monoclinic AcVO4 (actinium vanadium oxide) in #14 was studied in r2SCAN, where its net magnetic moment μ equals 0.00 μB/atom.
Cs3GaNb4W4O24 in P1 was studied in r2SCAN+U, where its net magnetic moment μ equals 0.00 μB/atom.
Within r2SCAN+rVV10, tetragonal SnTe3 (tin telluride) in #123 is found to have a net magnetic moment μ of 0.00 μB/atom.
NaTaTeO6 in P312 was studied in HSE06, where its net magnetic moment μ equals 0.00 μB/atom.
orthorhombic Cu2AuTe3 (copper gold telluride) in #63 was studied in r2SCAN+D4, where its net magnetic moment μ equals 0.00 μB/atom.
cubic Zn2PbSi6As8 in #212 was studied in r2SCAN, where its net magnetic moment μ equals 0.00 μB/atom.
Within r2SCAN+rVV10, trigonal Zn4SeS3 in #156 is found to have a net magnetic moment μ of 0.00 μB/atom.
Within HSE06, tetragonal Be7Si7B2As16 in #81 is found to have a net magnetic moment μ of 0.00 μB/atom.